DFT results

Q: What does r2SCAN+rVV10 give for Sc<sub>4</sub>Bi<sub>2</sub>SbSe (P2/m, No. 10)?
A: The CIELAB lightness L* is 70, the a* is 0.00, the b* value is -2 and the chroma (C*<sub>ab</sub>) is 2.

Task: estimate the r2SCAN meta-GGA result for La<sub>6</sub>Au<sub>5</sub>Sn (Cmmm, No. 65).
Answer: CIELAB lightness L* 80, a* 2, b* value 8 and chroma (C*<sub>ab</sub>) 8

Task: estimate the r2SCAN meta-GGA result for Sr<sub>2</sub>Mg<sub>3</sub>Zn<sub>6</sub> (Cmmm, No. 65).
Answer: CIELAB lightness L* 87, a* 1, b* value 3 and chroma (C*<sub>ab</sub>) 4

Task: estimate the r2SCAN meta-GGA result for AgAu3In (P21/m).
Answer: CIELAB lightness L* 90, a* 1, b* value 10 and chroma (C*<sub>ab</sub>) 10

Task: estimate the r2SCAN meta-GGA result for NbVAl<sub>2</sub> (P4/mmm, No. 123).
Answer: CIELAB lightness L* 80, a* 2, b* value 7 and chroma (C*<sub>ab</sub>) 7

Task: estimate the r2SCAN meta-GGA result for NiPdCuSn (F-43m).
Answer: CIELAB lightness L* 76, a* -4, b* value 12 and chroma (C*<sub>ab</sub>) 12

Task: estimate the r2SCAN meta-GGA result for Y<sub>3</sub>In<sub>5</sub> (Cmmm, No. 65).
Answer: CIELAB lightness L* 80, a* 0.00, b* value 0.00 and chroma (C*<sub>ab</sub>) 1

Task: estimate the r2SCAN meta-GGA result for NiGe<sub>2</sub> (Fm-3m, No. 225).
Answer: CIELAB lightness L* 84, a* -7, b* value 4 and chroma (C*<sub>ab</sub>) 8

Task: estimate the r2SCAN meta-GGA result for ScFe<sub>2</sub>Al<sub>4</sub> (I4/mmm, No. 139).
Answer: CIELAB lightness L* 75, a* -1, b* value 2 and chroma (C*<sub>ab</sub>) 2

Q: What does r2SCAN meta-GGA give for Y2CuZn3Al4 (P-4m2)?
A: The CIELAB lightness L* is 78, the a* is 0.00, the b* value is 0.00 and the chroma (C*<sub>ab</sub>) is 0.00.

Task: estimate the r2SCAN meta-GGA result for Mg6InSn5 (Immm).
Answer: CIELAB lightness L* 89, a* -5, b* value 1 and chroma (C*<sub>ab</sub>) 5

Task: estimate the r2SCAN+rVV10 result for Rb2InSb2 (C2/m).
Answer: CIELAB lightness L* 65, a* 1, b* value -5 and chroma (C*<sub>ab</sub>) 5

Q: What does r2SCAN meta-GGA give for Ti<sub>2</sub>Ta<sub>2</sub>Rh (I4/mmm, No. 139)?
A: The CIELAB lightness L* is 81, the a* is -2, the b* value is 8 and the chroma (C*<sub>ab</sub>) is 8.

Q: What does r2SCAN meta-GGA give for HfTi<sub>2</sub>Ag (P4/mmm, No. 123)?
A: The CIELAB lightness L* is 82, the a* is 1, the b* value is 7 and the chroma (C*<sub>ab</sub>) is 7.

Q: What does r2SCAN meta-GGA give for BaAu<sub>4</sub>Zn<sub>6</sub> (P-6m2, No. 187)?
A: The CIELAB lightness L* is 90, the a* is -1, the b* value is 3 and the chroma (C*<sub>ab</sub>) is 3.

Q: What does r2SCAN meta-GGA give for Ti<sub>2</sub>WPd (P4/mmm, No. 123)?
A: The CIELAB lightness L* is 83, the a* is -3, the b* value is 6 and the chroma (C*<sub>ab</sub>) is 7.